Computed values

formula, system, functional, remark, result
aluminum nitride (AlN), "Al-site Ca neighboring N-site O, charge +1, spin 1/2, about C1 symmetry, nucleus: Al with 4 N at 1.85 to 1.90 Å, 1.9 Å from the atom with the most spin", HSE06, -, aluminum-27 nuclear quadrupole coupling eQV_zz/h 6.15 MHz; asymmetry parameter η 0.78; atomic spin population (Voronoi partitioning) -0.004 electrons; Ns↑ − Ns↓ in the atom's PAW sphere -0.003 electrons; atomic p spin population ρp (PAW sphere) -0.006 electrons; atomic d spin population ρd (PAW sphere) 0.003 electrons
α-Al2O3, "Al-site Si neighboring Al-site Si, charge -1, spin 1/2, about C3 symmetry, nucleus: Al with 6 O at 1.84 to 2.01 Å, 4.37 Å from the atom with the most spin, mean of 3 alike", PBEsol on HSE06 geometries, this charge is never the stable one, aluminum-27 nuclear quadrupole coupling eQV_zz/h 2.97 MHz; atomic spin population (Voronoi partitioning) 0.003 electrons